Simulation summary

the aqueous equilibrium [MoOF4(OH)]⁻ ⇌ [MoO2F4]²⁻ + H⁺ by ωB97M-V/SMD//B3LYP-D4 with no outer waters and a literature proton hydration energy (remark: this method missed its lab check; the method's mean absolute error on like measurements is 4.1 log units) => −log₁₀ K_a (T = 25 °C) -2.7, ΔG°_rxn(25 °C) -15.5 kJ mol⁻¹
rhombohedral LaAlO3 (space group R-3c), carbon-for-aluminum substitution by r²SCAN with HSE06 band edges (remark: r2SCAN misplaces the host's 4f levels; the host's gap may be too narrow; this method missed its lab check) => transition level ε(0/1+) measured from the VBM 3.94 eV, transition level ε(0/1+) measured down from the CBM 1.38 eV, transition level ε(1-/0) measured from the VBM 4.40 eV, transition level ε(1-/0) measured down from the CBM 0.92 eV
amorphous SiO2 with 4.1 OH per nm², reaction O-[C3H9Si]* + Hf(NO3)4 → O-Hf(NO3)3* + [C3H9Si]NO3 at a full inhibitor layer of (dimethylamino)trimethylsilane (bound by SiMe3(NMe2) + H* → SiC3H9* + C2H7N; 2.8 per nm²), 1.45 nm² cell, gas at 10 Pa by transition-state theory on r²SCAN+rVV10 (remark: not checked against measurements; one patch of a glass that a learned potential made; the slab has a lower form; with estimated vibrations) => log₁₀ of the net reaction rate per surface site (s⁻¹) at 150 °C, side reactions ignored -17.1, log₁₀ of the net reaction rate per surface site (s⁻¹) at 250 °C, side reactions ignored -14.3, log₁₀ of the net reaction rate per surface site (s⁻¹) at 350 °C, side reactions ignored -12.4
Ti(cyclo[CCHCHCHCHCH])(C6H6) adsorbed on Si-terminated TiSi(210) (axes b < c < a) by RPBE//rev-vdW-DF2 (remark: the same calculation in rev-vdW-DF2 missed its lab check) => formation energy, ΔE_form, using solid Ti, CH4 gas and H2 gas as references 15.11 eV
Br-covered Mo(110) at a coverage of 14.3 Br atoms/nm², starting from the clean surface, 0.84 nm² cell by r²SCAN+rVV10 (remark: a rebuilt layer, which a real surface needn't reach) => mean q_Bader(Mo) before modification, lifted surface Mo bonded to 6 added Br atoms -0.07 e, mean q_Bader(Mo) after modification, lifted surface Mo bonded to 6 added Br atoms 1.49 e
scission of chemisorbed CH3NCH into adsorbed CH3NC and adsorbed H on CsCl-type RuSi(110) with Ru/Si termination by harmonic transition-state theory on RPBE//rev-vdW-DF2 => log10 of the rate constant of the forward reaction in s⁻¹ at 200 °C 1.7, log10 of the rate constant of the forward reaction in s⁻¹ at 300 °C 3.7, log10 of the rate constant of the forward reaction in s⁻¹ at 400 °C 5.1, lg(k_rev/s⁻¹) at 300 °C, site-normalised, unit coverages -0.3
near-interfacial V_O in an amorphous Al2O3/InGa3Zn2O8 bilayer, both layers amorphous, 1.2 Å into the amorphous Al2O3 from interface 1, total charge 0, reaction: the O vacancy + H2 → 2 H on its cations by RPBE (remark: one path at one site in one model; the products have a lower arrangement; not checked against measurements) => FS energy referenced to the separated reactants, neutral site and gas-phase H2 0.95 eV
InGaZnO4 with an amorphous structure, Ga atom (bonded to 4 O; 3.79 Å from the defect) at an O vacancy holding one H (charge -1; as H on metal; the missing O was bonded to 3 In and 1 Zn; nearest metals Zn at 1.5 Å, Zn at 1.7 Å, Zn at 1.8 Å, Zn at 2.4 Å and Zn at 3.2 Å) by LAK on r²SCAN geometries (remark: such values missed their lab check; a learned potential made the glass; metals trap two of the electrons, and in HSE06 such forms are almost never as stable as charge +1; includes a lasting rearrangement of the glass) => ⁷¹Ga NMR quadrupolar coupling parameter C_Q 10.7 MHz
CH2OH(ads) → CH2(ads) + OH(ads) on NiSi(010) (Ni–Si termination, axis order b < a < c) by r²SCAN+rVV10//rev-vdW-DF2 (remark: the same calculation in rev-vdW-DF2 missed its lab check) => energy barrier for the surface reaction from the adsorbed initial state 0.50 eV
orthorhombic La3Pd4Ge4 (space group Immm), r2SCAN structure, axes a < b < c by r2SCAN => ballistic-limit conductance per cross-sectional area, current crossing the (111) plane 0.472 ×10¹⁵ S/m²
4H-SiC (space group P63mc), Au on Si's site, on the hexagonal site of Si, net spin 2 μB at charge -1 and 1 μB at charge -2 by HSE06 => ΔQ (-1/-2) 1.10 amu^½ Å, largest atomic displacement between the -1 and -2 charge states 0.06 Å
amorphous HfO2 with 6.7 OH per nm², reaction O-H* + Hf(NEtMe)4 → O-Hf(NEtMe)3* + HNEtMe (Hf(NEtMe)4 = tetrakis(ethylmethylamido)hafnium) at a full inhibitor layer of butanethiol (bound by BuSH + OH* → C4H9S* + H2O; 3.3 per nm²), less one molecule per cell,, 1.19 nm² cell, gas at 10 Pa by transition-state theory on rev-vdW-DF2//r²SCAN+rVV10 (remark: not checked against measurements; one patch of a glass that a learned potential made; with estimated vibrations) => log₁₀ of the net reaction rate per surface site (s⁻¹) at 150 °C, side reactions ignored 3.0, log₁₀ of the net reaction rate per surface site (s⁻¹) at 250 °C, side reactions ignored 1.4, log₁₀ of the net reaction rate per surface site (s⁻¹) at 350 °C, side reactions ignored 0.3
oxygen vacancy in amorphous gallium–zinc oxide (Ga:Zn atomic ratio 1:1), 162-atom sample no. 2 by r2SCAN (remark: a learned potential made the glass; not checked against measurements; the RPA puts such levels lower in energy) => (+2/0) charge transition level below the conduction band minimum, between the most stable site of each charge state -0.36 eV
gas-phase dissociative attachment (e + Cu(N2) → N2 + Cu⁻) by ωB97M-V//ωB97X-D3(BJ) (remark: not checked against measurements) => thermochemical onset at 0 K -1.10 eV
Ru(0001) (clean surface), MoCl5 adsorbed on a full inhibitor layer of acetylacetone (enol) (bound by Hacac → C5H7O2* + ½ H2; 2.5 per nm²), 1.57 nm² cell by rev-vdW-DF2//r²SCAN+rVV10 (remark: not checked against measurements; it binds more strongly between the inhibitors; the adsorbed precursor is ionized, so this holds only at about one per cell) => E_ads of the molecule (negative = bound) -1.52 eV
(433) TB in β-Sn by PBEsol (remark: the same calculation in r2SCAN missed its lab check; a lower structure may exist; may depend on the cell's size; the boundary is a wide layer; sensitive to the k-points) => grain boundary energy 0.284 J/m^2
amorphous In-Zn oxide (In:Zn = 1:2), O atom (neighbours Zn at 1.90 Å (which has 4 O), Zn at 2.06 Å (4 O), In at 2.23 Å (6 O), Zn at 2.26 Å (4 O); H at 2.28 Å; 2.28 Å from the defect) with the most spin in its sphere at interstitial H (charge 0; as H on metal; nearest metals Zn at 1.7 Å, Zn at 1.8 Å, In at 2.8 Å, Zn at 2.9 Å and Zn at 3.3 Å) by HSE06 on r²SCAN geometries (remark: a learned potential made the glass; the structure isn't a minimum in HSE06; this form is never the stable one in HSE06) => ¹⁷O a_iso -50.0 MHz, principal value of A(¹⁷O) with the smallest magnitude 2.0 MHz, principal ¹⁷O HFCC (middle in magnitude) 3.0 MHz, largest-magnitude principal component of the oxygen-17 hyperfine interaction -156 MHz
(0001) face of wurtzite-structure ZnO after hydroxylation, carrying 5.6 OH bridges per nm², Cl atom (in Cl3Hf; bonded to Hf) of the adsorbed product of the step O-H* + HfCl4 → O-HfCl3* + HCl, coverage 0.92 per nm² by PBEsol ΔSCF on r²SCAN+rVV10 geometries (remark: its lab check passed, but had no case like this; the slab has an unscreened polarization field; the slab's own field lowers the top's lines by roughly 0.2 eV against the substrate's; the product may have lower forms) => Cl 2p3/2 XPS peak position on a binding-energy scale zeroed at the adsorbate-free surface's vacuum level and calibrated with one measured line 201.86 eV
Si, pair made of an oxygen interstitial defect and nitrogen at a substitutional site, charge 0, spin 1/2, about C1 symmetry, nucleus: Si with 4 Si at 2.35 to 2.36 Å, 5.84 Å from the atom with the most spin by PBEsol on HSE06 geometries => net unpaired spin inside the atomic Voronoi polyhedron 0.019 electrons
clean (110)-oriented GaAs surface, Hf atom (in C6H18HfN3; bonded to 3 N, and to 2 As of the surface) of the adsorbed product of the step Hf(NMe2)4 → Hf(NMe2)3* + NMe2*, coverage 0.74 per nm² by r²SCAN on r²SCAN+rVV10 geometries (remark: the product may have lower forms; less sure, as electrons probably drifted into a level that the hole pulls down) => Bader charge on Hf in the core-hole state, including the charge of the hole 2.01 e, number of electrons gained by the adsorbate on core-hole formation from Bader analysis, which overestimates the charge transfer 0.53
the gas-phase dissociative electron attachment e⁻ + AlMe2(OiPr) → AlMe(OiPr)⁻ + CH3 by PBE0-D3(BJ)//ωB97X-D3(BJ) (remark: not checked against measurements) => thermochemical onset at 0 K 2.34 eV
bare TiN(100), MoO2Cl2 adsorbed on a full inhibitor layer of trichloro(propyl)silane (bound by Si(nPr)Cl3 → SiC3H7Cl2* + Cl*; 1.7 per nm²), less one molecule per cell,, 1.78 nm² cell by transition-state theory on rev-vdW-DF2//r²SCAN+rVV10 (remark: not checked against measurements; its electronic state is in doubt; with estimated vibrations) => Arrhenius activation energy of molecular desorption at 400 °C 3.59 eV, log10 k_des (k_des in s⁻¹) for desorption of the intact molecule at 250 °C -15.5, log10 k_des (k_des in s⁻¹) for desorption of the intact molecule at 400 °C -7.8, log10 k_des (k_des in s⁻¹) for desorption of the intact molecule at 550 °C -2.9
anatase TiO2 (space group I41/amd), vacancy of Ti, charge 0, spin 1, about C1 symmetry, nucleus: O with 3 Ti at 1.87 to 2.15 Å, 3.53 Å from the atom with the most spin by HSE06 (remark: the state is in doubt) => ¹⁷O Fermi contact term -1.40 MHz, anisotropic ¹⁷O hyperfine coupling constant b (A∥ = a + 2b) -1.22 MHz, C_Q(¹⁷O) -2.39 MHz, asymmetry parameter η 0.78, net unpaired spin inside the atomic Voronoi polyhedron 0.012 electrons, spin-up minus spin-down p occupation in the atom's PAW sphere 0.010 electrons
SiOCN glass (H atomic fraction 11%, model stoichiometry Si40O40N18C10H14), one triplet O2 molecule, at one cell's bottleneck, in a ring of 11 Si, 1 C, 3 N and 7 O atoms, centred 2.2 Å from the nearest atom of the undisturbed glass, closest contact O to H 2.36 Å by r²SCAN on r²SCAN+rVV10 geometries (remark: not checked against measurements; the glass is a bond-switching model; the search can miss sites where the gas takes an electron or reacts) => permeation barrier (highest point on the lowest-barrier path through the glass, relative to the free gas) 0.21 eV, diffusion activation energy E_D (maximum along the most favourable pathway through the glass, measured from the most stable site) 0.31 eV
isolated slab with 5 metal-atom layers built from bulk ferroelectric Pca21 ZrO2 in the (111) orientation, polar axis c, with 4 H2O taken up on each face and 1 × (H⁺ taken off on the positive face and H⁺ added on the negative face) per 46 Å² cell by one-shot HSE06 on r²SCAN+rVV10 orbitals and geometries (remark: this method missed its lab check; some molecules are loosely bound and turn easily; sensitive to the arrangement of H; the k-mesh can miss a band edge) => bulk-based ionization potential (IP) of the positive polar face 7.00 eV, ionisation energy I from bulk E_v at the surface with negative bound charge 6.16 eV
surface reaction COH_ads → OH_ads + C_ads at the Si-terminated (10-12) surface of TaSi2 by harmonic transition-state theory on RPBE//rev-vdW-DF2 => log10 of the rate constant of the forward reaction in s⁻¹ at 200 °C 5.4, log10 of the rate constant of the forward reaction in s⁻¹ at 300 °C 6.7, log10 of the rate constant of the forward reaction in s⁻¹ at 400 °C 7.5
interstitial C near the interface of SiO2 on 4H-SiC(11-20), 0.9 Å into the 4H-SiC from interface 1, bonded to 1 C + 2 Si at charge +2, bonded to 1 C + 3 Si at charge -2 by HSE06 (remark: one site in one model; one charge is only metastable; a lower state of another sort isn't counted; the defect moves or rebonds away from this site; not converged with the cell's size; this method missed its lab check) => defect level (0/-2) above E_V of 4H-SiC 3.63 eV, E_CBM − ε(0/-2) in 4H-SiC -0.49 eV, thermodynamic transition level ε(0/-2) relative to the valence band maximum of amorphous SiO2 6.03 eV, trap depth below the conduction band of amorphous SiO2, 0/-2 transition 1.44 eV
wurtzite AlN with 25% Ca and 12.5% Ta on the cation sublattice, stress-free, one quasi-random Al30Ca12Ta6N48 cell by LDA (remark: the same calculation in r2SCAN+rVV10 missed its lab check) => ε∞ (E ⊥ c) 5.56, high-frequency dielectric constant parallel to the c axis 5.82
interstitial Mo impurity in hydrogenated silicon nitride dielectric (amorphous SiN:H, [H] = 20 at.%), mean over cells' lowest sites by r2SCAN (remark: not checked against measurements; the glass is a bond-switching model; the guest binds to a flaw of the glass in some cells) => transition level ε(1+/3+) measured from the VBM 0.67 eV
gaseous SO2I2⁺, doublet, in loosely held pieces, cation of: diiododioxosulfur by ωB97X-D3(BJ) => Hirshfeld spin population per O atom 0.00, min. Hirshfeld spin on one I atom 0.47, highest Hirshfeld spin population among the iodine atoms 0.52
gaseous MoBr(CO)3⁻, anion of: bromotricarbonylmolybdenum by ωB97M-V//ωB97X-D3(BJ) => multiplicity of the most stable spin state 1
EtOH adsorbed on hydroxylated α-Al2O3(0001), with 15.3 bridging OH per nm², coverage 0.73 per nm², intact by HSE06-D3//r²SCAN+rVV10 (remark: not checked against measurements) => electronic adsorption energy ΔE_ads, exothermic negative -0.78 eV